Simulation summary

* amorphous oxide of In and Zn in the atomic ratio 1:5, In atom (neighbours O at 2.09, 2.18, 2.20, 2.22, 2.24 and 2.25 Å; nearest metal Zn at 2.79 Å), quenched structure 1, no defects: r2SCAN (remark: not checked against measurements; a learned potential made the glass) In 1s binding energy shift in the initial-state approximation, relative to the In mean in the pristine film -0.31 eV